{"compound": "monoclinic HfO2", "space_group": "P21/c", "system": "Zr on Hf's site next to interstitial Li, charge +1", "method": "r2SCAN meta-GGA", "Bader charge of O (one atom 3.9 Å from the defect's centre) [e]": -1.35, "Bader charge of O (one atom 4.0 Å from the defect's centre) [e]": -1.29, "Bader charge of O (one atom 4.8 Å from the defect's centre) [e]": -1.35, "Bader charge of O (one atom 5.1 Å from the defect's centre) [e]": -1.34}
{"compound": "am-SiO2 with a surface OH concentration of 4.1 per nm²", "system": "O atom (in C3H9OSi; bonded to C and Si; accepting an H bond from O) of the adsorbed product of the step O-H* + SiHMe(OEt)2 → O-SiHMe(OEt)* + EtOH, surface concentration Γ = 0.69 nm⁻²", "method": "r2SCAN on r2SCAN+rVV10 geometries", "remark": "one small patch, and a learned potential made the glass; the surface is metastable, as it has a lower form; the product may have lower forms", "Bader charge of O (ground state) [e]": -1.39, "Bader charge of O (with the core hole, counting its charge) [e]": -0.79, "adsorbate's gain of Bader electrons with the core hole (which overstates the charge transfer)": 0.11}
{"compound": "amorphous Al2O3 with 7.2 OH per nm²", "system": "surface O atom (bonded to 2 Al; accepting an H bond from N; 2.4 Å below the adsorbate-free surface's top heavy atom) beside reacted Mo(NtBu)2(NMe2)2 (turned into C12H31MoN4 (with H from the slab, on O)), coverage 0.45 per nm²", "method": "r2SCAN on r2SCAN+rVV10 geometries", "remark": "one small patch, and a learned potential made the glass; the surface is metastable, as it has a lower form; other products may be lower", "Bader charge of O (ground state) [e]": -1.62, "Bader charge of O (with the core hole, counting its charge) [e]": -0.92}
{"compound": "ordered Hf0.5Zr0.5O2", "space_group": "Pc, monoclinic", "system": "nearest-neighbor Ga_Hf–Ta_Hf pair, polar orthorhombic phase, Hf and Zr in alternate (001) planes, charge -2, atom: O with 1 Ta at 1.90 Å, 2 Zr at 2.13 to 2.23 Å and 1 O at 2.43 Å, 1.9 Å from the defect", "method": "r2SCAN meta-GGA", "Bader charge of O (ground state) [e]": -1.26, "change in the Bader charge of O (from the perfect crystal) [e]": 0.09}
{"compound": "H–Si(110) (one Si–H bond per top-layer atom)", "system": "O atom (in CH3O2; bonded to H and C) of reacted HCOOH (turned into CH3O2 (with H from the slab, on Si)), surface concentration Γ = 0.80 nm⁻²", "method": "r2SCAN on r2SCAN+rVV10 geometries", "remark": "other products may be lower", "Bader charge of O (ground state) [e]": -1.22, "Bader charge of O (with the core hole, counting its charge) [e]": -0.72, "adsorbate's gain of Bader electrons with the core hole (which overstates the charge transfer)": 0.14}
{"compound": "La2O3(0001) (hexagonal phase, clean surface)", "system": "O atom (bonded to H and C, and to La of the surface; donating an H bond to O) of intact adsorbed MeOH, surface concentration Γ = 0.83 nm⁻²", "method": "r2SCAN on r2SCAN+rVV10 geometries", "remark": "at best metastable, as a reacted form is lower", "Bader charge of O (ground state) [e]": -1.25}
{"compound": "pristine Ru(0001)", "system": "O atom (bonded to C and Si, and to Ru of the surface; one of 2 alike) of intact adsorbed (3-aminopropyl)triethoxysilane, surface concentration Γ = 0.63 nm⁻²", "method": "r2SCAN on r2SCAN+rVV10 geometries", "Bader charge of O (ground state) [e]": -1.37, "Bader charge of O (with the core hole, counting its charge) [e]": -0.82, "adsorbate's gain of Bader electrons with the core hole (which overstates the charge transfer)": 0.41, "range of the initial-state O 1s shifts over the like atoms (highest less lowest) [eV]": 0.07}